Computed values

CdBeSi2As4 (I-4) (bands: hse06, direction: fastest, kelvin: 300, field: 100, length: 50, alpha: 0.48) was studied in ensemble Monte Carlo (on r2SCAN's valleys corrected by HSE06, with an input set by hand) (remark: with an input chosen by hand), where its average electron velocity over the first 50 nm at 100 kV/cm equals 1.22 10⁷ cm/s and its MC-simulated electron mobility μn along the applied field equals 450 cm²/Vs.

zinc aluminum sulfide (ZnAl2S4) (Fd-3m) (bands: hse06, direction: fastest, kelvin: 300, field: 100, length: 50, mass: 0.27) was studied in ensemble Monte Carlo (on r2SCAN's valleys corrected by HSE06, with an input set by hand) (remark: with an input chosen by hand), where its average electron velocity over the first 50 nm at 100 kV/cm equals 1.32 10⁷ cm/s and its MC-simulated electron mobility μn along the applied field equals 320 cm²/Vs.